Calculated properties

crystal	symmetry	case	theory	remark	electronic density of states near the Fermi level (within about 0.4 eV) [states/eV per atom]
Ti6VMoC4	R3m	neutral Ti vacancy (site 1 of 2), 24-atom cell	r²SCAN+SOC	-	0.603
Al$_2$Ga$_2$N$_3$P	R3m	-	HSE	-	0.068
CaO$_4$Ti$_2$	Cmcm	Te replacing Ti (Te$_\text{Ti}$), sublattice concentration 1/12	HSE	doubtful: the cell isn't fully relaxed	0.056
Al$_2$LaPt$_3$	Cmcm	-	HSE	-	0.387